Calculated properties

Crystal & Functional & r2SCAN+SOC band gap [eV] & Topological gap Δ$_{topo}$ at the r2SCAN level [eV] \\
\hline
β-SnSe & r²SCAN with spin-orbit coupling & 0.28 & 0.00 \\